Simulation summary

1. CdAlAg10 (space group C2/m), -0.75% biaxial strain in the (010) plane: PET-OMAD-S (machine-learned potential) average volume per atom 17 A^3/atom